First-principles data

As4Ga3In2P in Imm2 by PBEsol => volume per atom 24.2 Å^3/atom
Sc-Hf-Pd-Pt compound Sc2Hf2PdPt11 in I4/mmm by PBEsol => volume per atom 15.5 Å^3/atom
magnesium mercury zinc sulfide (Mg2HgZnS4) in I-42m by WC => volume per atom 22.3 Å^3/atom
copper ruthenium oxide (Cu2Ru3O8) in C2/m by PBEsol (remark: doubtful) => volume per atom 10.6 Å^3/atom